{"compound": "CrPd₃", "space_group": "I4/mmm", "system": "external pressure of 2.5 GPa", "method": "PBEsol+DMFT", "calculated band gap [eV]": 0.00}
{"compound": "WPt₃", "space_group": "P4/mmm", "system": "lattice fixed to that of WNi₃", "method": "TPSS", "calculated band gap [eV]": 0.00}
{"compound": "C₁₆H₄F₁₀N₄", "space_group": "P-1", "method": "DSH", "remark": "doubtful: the step to a band edge, which was taken from another method's bands, may not hold here", "calculated band gap [eV]": 4.93}
{"compound": "Y₂Cu₄Bi₅", "space_group": "I4/mmm", "system": "lattice fixed to that of Y₂Cu₄Sb₅", "method": "HSE06", "calculated band gap [eV]": 0.00}
{"compound": "C6H14Se5", "space_group": "C2", "system": "at 3 GPa", "method": "DSH", "calculated band gap [eV]": 4.90}
{"compound": "Mn3Sn2Se2", "space_group": "R-3m", "method": "HSE06", "calculated band gap [eV]": 0.00}
{"compound": "Pb₂CoO₂Cl₂", "space_group": "I4/mmm", "method": "HSE06", "remark": "doubtful", "calculated band gap [eV]": 1.43}
{"compound": "SiCoGe", "space_group": "Pnma", "system": "+2% axial strain along [010] at fixed cross-section", "method": "r2SCAN", "calculated band gap [eV]": 0.00}
{"compound": "W₂Pt₄Ni₃", "space_group": "C2/m", "system": "+2.4% axial strain along [100] at fixed cross-section", "method": "HSE06", "calculated band gap [eV]": 0.00}
{"compound": "Zn2SSe", "space_group": "I-42d", "method": "PBEsol", "calculated band gap [eV]": 1.62}
{"compound": "ZrPdSi", "space_group": "Pnma", "system": "+4.5% biaxial strain parallel to (001)", "method": "HISS", "calculated band gap [eV]": 0.00}
{"compound": "C₂₆H₁₀F₄S₄", "space_group": "P2₁/c", "system": "external pressure of 1 GPa", "method": "RS-DDH", "calculated band gap [eV]": 3.23}
{"compound": "InBN2", "space_group": "P3m1", "method": "GW (G0W0@HSE06)", "calculated band gap [eV]": 2.11}
{"compound": "Y₆FeBi₂", "space_group": "P-62m", "system": "lattice fixed to that of Y₆FeSb₂", "method": "HSE06", "calculated band gap [eV]": 0.00}
{"compound": "ScMoFe", "space_group": "Imma", "method": "PBEsol+DMFT", "calculated band gap [eV]": 0.00}
{"compound": "CaPb₂Hf₃O₉", "space_group": "Cmmm", "method": "HSE06", "calculated band gap [eV]": 4.28}
{"compound": "C2H18CdN2O12S2", "space_group": "P-1", "system": "+1.6% biaxial strain in the (001) plane", "method": "HSE06+D3", "calculated band gap [eV]": 6.62}
{"compound": "Ir₃Pt₄Cu", "space_group": "P4/mmm", "system": "lattice fixed to that of Co₃Pt₄Cu", "method": "vdW-DF-cx", "calculated band gap [eV]": 0.00}
{"compound": "Ta₅C₄N", "space_group": "R-3m", "method": "HSE06", "calculated band gap [eV]": 0.00}
{"compound": "GeSe (germanium selenide)", "space_group": "P6₃/mmc", "system": "external pressure of 1 GPa", "method": "HSE06", "calculated band gap [eV]": 0.00, "expt.": "GeSe (Pnma) at ambient pressure: band gap 1.08 eV (indirect)"}
{"compound": "PtPd7", "space_group": "Cmmm", "system": "+1.5% uniaxial strain along [001]", "method": "PBEsol", "calculated band gap [eV]": 0.00}
{"compound": "C₆H₈N₂O₂", "space_group": "P2₁/c", "system": "-1% biaxial strain parallel to (010)", "method": "r2SCAN+D4", "calculated band gap [eV]": 2.47}
{"compound": "ordered In₀.₅Al₀.₅Bi", "space_group": "Pmn2₁", "method": "HSE06", "calculated band gap [eV]": 0.00}
{"compound": "Cu2NiSn", "space_group": "P4/mmm", "method": "optB88-vdW", "calculated band gap [eV]": 0.00}